First-principles data

When Pt_Ni (site 1 of 3) in Fe3Co4Ni5 intermetallic (P2/m) (1 of 10 replaced) is calculated with GGA-PBEsol, the substitution energy is -0.14 eV.
We ran BEEF-vdW on P_S in Cs2TaSI5 (I4mm) (1 of 4 replaced) (remark: doubtful: it includes the strain energy of another functional's geometry) and found that its substitution energy is 2.77 eV.
When Cr substituting for Mo (next to 6 Mo, 4 Nb and 4 Ti) in Ti2NbMo3 (C2) (1 in 12) is calculated with r²SCAN, the substitution energy is 0.77 eV.
We ran r²SCAN on Zn substituting for Ge in HfTaGe (I4/mmm) (1 in 10) and found that its substitution energy is 1.79 eV.